{"formula": "PbNi(SeO3)2", "sg": "Pnma", "xc": "r2SCAN+U", "effective electron mass in the c direction [mₑ]": 1.2, "effective electron mass in the b direction [mₑ]": 1.5, "electron effective mass along a [mₑ]": 14}
{"formula": "LiMo2O8Tl3", "sg": "P63mc", "xc": "DFT-r2SCAN", "formation energy from the elements [eV per atom]": -1.84}